First-principles data

Compound; Space group; Functional; Onset of direct absorption at 1 per μm [eV]; Theoretical onset above band gap [eV]; Onset of direct absorption at 10 per μm [eV]; Direct absorption at 589 nm [per μm]; Efficiency of an ideal solar cell 0.5 μm thick by direct absorption [%]
B6Ba2MnO12; R-3; r²SCAN+U shifted to the HSE06 gap; 5.91; 0.79; 7.63; 0.00; 0.0
F6KNiSc; Imma; r²SCAN+U shifted to the HSE06 gap; 6.52; 0.48; 8.57; 0.00; 0.0
Al2O3; P1; r²SCAN shifted to the HSE06 gap; 6.57; 0.45; 7.80; 0.00; 0.0
C6H4ClN3O4; P21; r²SCAN+rVV10 shifted to the HSE06 gap; 3.05; 0.07; 3.06; 0.00; 3.7
Ti(PO4)F; C2/c; r²SCAN shifted to the HSE06 gap; 4.48; 0.18; 4.61; 0.00; 0.0
C7H12N2O3; P-1; r²SCAN+rVV10 shifted to the HSE06 gap; 5.89; 0.23; 6.48; 0.00; 0.0
KRbS3Si; C2/m; r²SCAN+rVV10 shifted to the HSE06 gap; 4.42; 0.58; 4.97; 0.00; 0.0
Sr4CaCr2O6S2; P-4m2; r²SCAN shifted to the HSE06 gap; 3.46; 0.16; 5.15; 0.00; 1.4
AsBr6CdTl; P312; r²SCAN+rVV10 shifted to the HSE06 gap; 3.36; 0.32; 3.48; 0.00; 1.7
F7Mn2Rb3; I4/mmm; r²SCAN+U shifted to the HSE06 gap; 6.72; 1.55; 7.71; 0.00; 0.0
Ra3ThS7; Imm2; r²SCAN+rVV10 shifted to the HSE06 gap; 3.27; 0.35; 4.30; 0.00; 1.9
ordered RbI0.8Br0.2; I4/mmm; r²SCAN+rVV10 shifted to the HSE06 gap; 4.93; 0.05; 5.82; 0.00; 0.0
NpO6Sr2Y; P21/c; r²SCAN shifted to the HSE06 gap; 3.56; 0.44; 5.67; 0.00; 0.7
O4PtSn; C2/m; r²SCAN+rVV10 shifted to the HSE06 gap; 4.08; 0.29; 4.21; 0.00; 0.0
C7H5ClN4O; P21/c; r²SCAN+rVV10 shifted to the HSE06 gap; 4.68; 0.05; 4.69; 0.00; 0.0
Cs5F3H2; C2/m; r²SCAN+rVV10 shifted to the HSE06 gap; 4.50; 0.21; 4.69; 0.00; 0.0
Cl6PbScTl; P-31c; r²SCAN shifted to the HSE06 gap+SOC; 4.38; 0.05; 4.58; 0.00; 0.0
Co2O14P4Si; C2/c; r²SCAN+U shifted to the HSE06 gap; 5.94; 1.02; 6.65; 0.00; 0.0
C2H5KN3O3PS2; P-1; r²SCAN+rVV10 shifted to the HSE06 gap; 4.84; 0.13; 5.15; 0.00; 0.0
AlCa2F7; Pnma; r²SCAN shifted to the HSE06 gap; 9.88; 0.27; 10.56; 0.00; 0.0
ordered W0.5Mo0.5O3; R3m; r²SCAN shifted to the HSE06 gap; 4.02; 0.76; 4.42; 0.00; 0.5
Ba(BF4)F; Amm2; r²SCAN shifted to the HSE06 gap; 9.59; 0.26; 10.37; 0.00; 0.0
RbPdInF6; C2; r²SCAN shifted to the HSE06 gap; 3.63; 0.04; 6.35; 0.00; 0.3
BiBr6Cs3; P42/m; r²SCAN shifted to the HSE06 gap+SOC; 3.32; 0.08; 3.35; 0.00; 2.1